DFT results

Task: estimate the HSE06 ΔSCF on r2SCAN+rVV10 geometries result for a surface Si atom (bonded to C and 2 Si, and to O of the adsorbate; 1.6 Å below the adsorbate-free surface's top heavy atom) beside reacted H2O2 (split into H2O (with no bond to the surface) and O (on Si)) on Si(111) surface with each topmost Si atom capped by one CH3 (surface coverage 0.87 nm⁻²) (remark: other products may be lower).
Answer: core-level Si 2p3/2 binding energy (from the vacuum level of the adsorbate-free surface, calibrated to one measured line) 103.97 eV and core-level Si 2p3/2 binding-energy shift (relative to the substrate's own line) 0.82 eV

Q: What does PBEsol ΔSCF on r2SCAN+rVV10 geometries give for a surface Si atom (bonded to 3 O, and to Ge of the adsorbate; 1.7 Å below the adsorbate-free surface's top heavy atom) beside reacted GeH2 (turned into GeH3O (with OH from the slab, on Si)) on α-cristobalite SiO2(101) with 4.9 single silanols per nm² (coverage 0.61 per nm²) (remark: its lab check passed, but had no case like this; other products may be lower)?
A: The core-level Si 2p3/2 binding energy (from the vacuum level of the adsorbate-free surface, calibrated to one measured line) is 107.83 eV and the core-level Si 2p3/2 binding-energy shift (relative to the substrate's own line) is -0.57 eV.

Q: What does PBEsol ΔSCF on r2SCAN+rVV10 geometries give for a surface Si atom (bonded to 3 Co and 3 Si, and to C of the adsorbate; level with the adsorbate-free surface's top heavy atom) beside intact adsorbed CH2 on clean Si-Co-Si trilayer-terminated CoSi2(111) (surface coverage 0.91 nm⁻²) (remark: its lab check passed, but had no case like this)?
A: The core-level Si 2p3/2 binding energy (from the Fermi level, calibrated to one measured line) is 99.07 eV and the core-level Si 2p3/2 binding-energy shift (relative to the substrate's own line) is -0.51 eV.